crystal	symmetry	system	functional	result
Co3Ni3Pt8	C2/m	-	DFT (r2SCAN)	ΔEf -0.10 eV atom⁻¹
Sm2HfN3	P2_1/m	(101) face	DFT (r2SCAN)	r²SCAN adsorption energy E_ads of molecularly adsorbed NH3 -0.65 eV
BaCu2Te2	Pnma	-	hybrid DFT (HSE06)	theoretical bandgap 1.28 eV
ZnAl4	R-3m	(01-18) face	DFT (r2SCAN)	WF 4.11 eV
Mg15TiV4O20	P21/m	-	r2SCAN+U	ΔEf -2.83 eV atom⁻¹
Ni4Al5S	I4/mmm	(001) face, nonmagnetic calculation	DFT (r2SCAN)	WF 4.77 eV
LiTiV2N4	Cmmm	-	DFT (PBEsol)	magnetization M 0.00 μ_B/atom
AcNbO4	I4_1/a	-	r2SCAN+rVV10	mass per unit volume 7.03 g/cm3; formation energy ΔEcp relative to the most competing phases -99 meV/atom; cohesive energy 7.13 eV atom⁻¹
Ti5TcO12	P-42_1m	(110) face	DFT (r2SCAN)	specific surface energy 0.79 J/m2
TlCo3S5	C2/m	-	DFT (r2SCAN)	theoretical direct gap Eg^dir 0.52 eV; theoretical band gap including spin-orbit coupling 0.00 eV
Ba4GeO	Cmcm	(310) face	DFT (r2SCAN)	WF 2.28 eV
BaCa2N2	P-3m1	(01-11) face	DFT (r2SCAN)	IP 2.07 eV
PbCr2Sn3O8(PO4)4	P1	-	r2SCAN+rVV10	elastic shear modulus 31 GPa; elastic modulus (E) 76 GPa
Fe7Ga3	C2/m	-	DFT (r2SCAN)	ΔEf -0.11 eV atom⁻¹
Ti2VC3	Immm	-	DFT (r2SCAN)	minimum plasma energy ħω_p over all directions 3.99 eV; maximum directional plasma frequency ωp,max 4.95 eV; plasma energy along the a direction 4.87 eV; b-axis plasma energy ħω_p 3.99 eV; Drude plasma frequency for E ∥ c 4.95 eV; Fermi velocity (RMS average) 4.84 10⁵ m/s
NaMg2Zr2N	P-3m1	-	DFT (r2SCAN)	volume 21.0 A^3/atom